Computed values

lithium bismuth oxide (Li<sub>5</sub>BiO<sub>5</sub>) (C2/m)
functional: DFT-HSE06
E<sub>f</sub>: -1.65 eV per atom

thallium iron sulfide (TlFeS<sub>2</sub>) (C2/m)
functional: DFT-r2SCAN
E<sub>f</sub>: -0.58 eV per atom

HfIr2 (P63/mmc)
functional: DFT-PBE
E<sub>f</sub>: -0.68 eV per atom

Sr-Mg-Cd compound Sr<sub>2</sub>MgCd<sub>2</sub> (Immm)
functional: DFT-r2SCAN
E<sub>f</sub>: -0.28 eV per atom

Br3 P1 S1 Zr3 (P3m1)
functional: r2SCAN+rVV10
E<sub>f</sub>: -1.59 eV per atom

In4 S4 Se1 Zn1 (R3m)
functional: r2SCAN+rVV10
E<sub>f</sub>: -0.67 eV per atom

Pt-Cu-Zn compound Pt<sub>4</sub>Cu<sub>4</sub>Zn (I4/mmm)
functional: DFT-r2SCAN
E<sub>f</sub>: -0.18 eV per atom

TiFeAl2 (P4/mmm)
functional: DFT-r2SCAN
E<sub>f</sub>: -0.29 eV per atom

C15b ZrCu<sub>5</sub>
functional: DFT-r2SCAN
E<sub>f</sub>: -0.14 eV per atom

Ba-In-Pb compound Ba<sub>5</sub>In<sub>5</sub>Pb (P-6m2)
functional: DFT-r2SCAN
E<sub>f</sub>: -0.63 eV per atom

CuAl4As3Se2 (I-4m2)
functional: DFT-r2SCAN
E<sub>f</sub>: -0.67 eV per atom

HfSeS (R3m)
functional: HSE06+D3
E<sub>f</sub>: -1.64 eV per atom